- Al3Sc4N7 [Cm], neutral V_{N} defect (site 5 of 7), 42-atom supercell, elemental reference states: r2SCAN+rVV10 formation energy E_f 4.4 eV